Simulation summary

crystal & case & theory & remark & harmonic wavenumber [cm-1] \\
\hline
H-passivated Si(100)-2×1 surface made up of H–Si–Si–H dimers & band of the twist of CH2 bonded to C and Si (mixed with the rock of CH3 bonded to C; the lower in wavenumber of 2 such; one mode per cell) at the reacting site after the step Si-H* + Si(nPr)Cl3 → Si-Si(nPr)Cl2* + HCl, lateral cell size 1.2 nm² & rev-vdW-DF2 & the product may have lower forms & 977 \\